atomic O on O-precovered Ru(10-15) (8.9 O/nm²), lateral cell area: 1.35 nm² by rev-vdW-DF2 (remark: this method missed its lab check on clean surfaces; the layer rearranges into a higher form than its reference, and a lower one may exist; the search may have missed a lower arrangement of the layer) => E_f (vs. H2O(g), H2(g)) 0.57 eV, adsorption energy relative to that on the clean surface (positive = destabilized) 1.35 eV
low-density amorphous InGaZnO4 (5.24 g/cm³) with one O atom replaced by N, site: O, original coordination: 2 Zn (1.99, 2.00 Å) + 2 In (2.05, 2.16 Å), Fermi level: CBM, reference states: ½N2 and ½O2 by HSE06 (relaxed in HSE06) (remark: a learned potential made the glass; not checked against measurements, and a related check on crystals missed; one site in one model) => energy required to form the defect in charge state +1 5.68 eV, energy required to form the defect in charge state 0 4.81 eV, energy required to form the defect in charge state -1 3.74 eV